Computed values

Task: estimate the DFT (PBEsol) result for a neutral Si-on-W antisite (next to 10 Si) in W2MoGe2Si4 in Cm (27-atom cell).
Answer: average outward breathing displacement of the defect's nearest neighbours 0.028 Å and greatest distance moved by any host atom 0.100 Å

Task: estimate the r2SCAN meta-GGA result for a neutral arsenic-on-phosphorus antisite defect (site 1 of 5) in Ga$_4$Al$_4$P$_5$As$_3$ in Cm, monoclinic (simulation box of 32 atoms).
Answer: average outward breathing displacement of the defect's nearest neighbours 0.054 Å and greatest distance moved by any host atom 0.073 Å

Q: What does DFT (PBEsol) give for a neutral indium-site vacancy (4-fold site) in InTe in I4/mcm, tetragonal (simulation box of 32 atoms)?
A: The average outward breathing displacement of the defect's nearest neighbours is 0.128 Å and the greatest distance moved by any host atom is 0.475 Å.

Q: What does DFT (PBEsol) give for a neutral O vacancy in O3-NaScO2 in R-3m (28-atom cell)?
A: The average outward breathing displacement of the defect's nearest neighbours is 0.052 Å and the greatest distance moved by any host atom is 0.053 Å.